Compound	Case	Theory	Remark	Result
amorphous In-Ga-Zn oxide (In:Ga:Zn = 3:1:1)	O atom (bonded to 2 In, 1 Ga and 1 Zn; 2.62 Å from the defect) at interstitial H (charge -1; as H on metal; nearest metals Ga at 1.8 Å, In at 1.9 Å, Zn at 3.0 Å, In at 3.4 Å and In at 3.4 Å)	HSE06 on r2SCAN geometries	such values missed their lab check; a learned potential made the glass; usually not the lowest form at this charge	¹⁷O quadrupole coupling C_Q (eQV_zz/h) 2.28 MHz
amorphous In-Ga-O with In:Ga = 1:5	O atom (neighbours Ga at 1.95 Å (which has 3 O), Ga at 2.00 Å (5 O), In at 2.10 Å (3 O), In at 2.58 Å (5 O); 2.59 Å from the defect) at an O vacancy holding one H (charge -1; as H on metal; the missing O was bonded to 1 In and 2 Ga; nearest metals In at 1.8 Å, Ga at 2.0 Å, Ga at 2.2 Å, Ga at 3.3 Å and Ga at 3.5 Å)	LAK on r2SCAN geometries	such values missed their lab check; a learned potential made the glass; metals trap two of the electrons, and in HSE06 such forms are almost never as stable as charge +1	¹⁷O quadrupole coupling C_Q (eQV_zz/h) 4.24 MHz; EFG asymmetry parameter η 0.36